Calculated properties

rev-vdW-DF2 run on sublimation Al3(NMe2)3H6(s) → Al3(NMe2)3H6(g), molecular crystal, space group P21/c, Z = 4 in the primitive cell (remark: this method missed its lab check on differences between like compounds) finished: zero-point energy change on sublimation = -1.7 kJ/mol
rev-vdW-DF2 run on solid Ni(C7H14NS2)2 (C7H14NS2 has SMILES CCCCN(CC)C(=S)[S-]), molecular crystal, space group P21/c, 2 formula units per primitive cell (remark: this method missed its lab check on differences between like compounds) finished: zero-point energy change on sublimation = -4.8 kJ/mol
rev-vdW-DF2 run on solid Ti(NO3)4, molecular crystal, space group P21/c, 4 formula units per primitive cell (remark: this method missed its lab check on differences between like compounds) finished: zero-point energy change on sublimation = -3.4 kJ/mol
rev-vdW-DF2 run on the sublimation In2(C7H10F6NO2)2(Me)4(s) → In2(C7H10F6NO2)2(Me)4(g) (C7H10F6NO2 has SMILES COCCNCC([O-])(C(F)(F)F)C(F)(F)F), molecular crystal, space group P21/c, 2 formula units per primitive cell (remark: this method missed its lab check on differences between like compounds) finished: zero-point energy change on sublimation = -6.4 kJ/mol
rev-vdW-DF2 run on the sublimation 2 ZrCl4(s) → Zr2Cl8(g), chain structure, space group P2/c, 2 formula units per primitive cell (remark: this method missed its lab check on differences between like compounds) finished: zero-point energy change on sublimation = -3.5 kJ/mol
rev-vdW-DF2 run on sublimation Cu2(iPr-amd)2(s) → Cu2(iPr-amd)2(g), molecular crystal, space group C2/c, Z = 4 in the primitive cell (remark: this method missed its lab check on differences between like compounds) finished: zero-point energy change on sublimation = -2.8 kJ/mol
rev-vdW-DF2 run on solid Cu(C7H10F6NO2)2 (C7H10F6NO2 has SMILES COCCNCC([O-])(C(F)(F)F)C(F)(F)F), molecular crystal, space group P1̄, Z = 3 in the primitive cell (remark: this method missed its lab check on differences between like compounds) finished: zero-point energy change on sublimation = -4.7 kJ/mol
rev-vdW-DF2 run on solid Zn(C11H22N2OPS)2 (C11H22N2OPS has SMILES CC(C)P([S-])(=NC(=O)N1CCCC1)C(C)C), molecular crystal, space group P1̄, Z = 2 in the primitive cell (remark: this method missed its lab check on differences between like compounds) finished: zero-point energy change on sublimation = -6.7 kJ/mol
rev-vdW-DF2 run on solid Sc(hfac)3, molecular crystal, space group P-3, 6 formula units per primitive cell, hypothetical packing copied from the Mo analogue (remark: this method missed its lab check on differences between like compounds) finished: zero-point energy change on sublimation = -4.1 kJ/mol
rev-vdW-DF2 run on solid BBr3, molecular crystal, space group P63/m, 2 formula units per primitive cell (remark: this method missed its lab check on differences between like compounds) finished: zero-point energy change on sublimation = -1.2 kJ/mol
rev-vdW-DF2 run on release of one mole of TaCl₅ gas from 1/2 mol of crystalline Ta₂Cl₁₀, molecular crystal, space group C2/m, Z = 3 in the primitive cell (remark: this method missed its lab check on differences between like compounds) finished: zero-point energy change on sublimation = -2.5 kJ/mol
rev-vdW-DF2 run on solid Pb(acac)2, molecular crystal, space group P21/c, 4 formula units per primitive cell (remark: this method missed its lab check on differences between like compounds) finished: zero-point energy change on sublimation = -3.0 kJ/mol
rev-vdW-DF2 run on the sublimation Re2(CO)10(s) → Re2(CO)10(g), molecular crystal, space group C2/c, 2 formula units per primitive cell (remark: this method missed its lab check on differences between like compounds) finished: zero-point energy change on sublimation = -3.7 kJ/mol
rev-vdW-DF2 run on solid Sn(PMe3)2Cl4, molecular crystal, space group P21/c, Z = 2 in the primitive cell (remark: this method missed its lab check on differences between like compounds) finished: zero-point energy change on sublimation = -3.3 kJ/mol
rev-vdW-DF2 run on solid SbF3, molecular crystal, space group Ama2, 2 formula units per primitive cell (remark: this method missed its lab check on differences between like compounds; the crystal's bond lengths may be wrong, to judge by measurements) finished: zero-point energy change on sublimation = -1.2 kJ/mol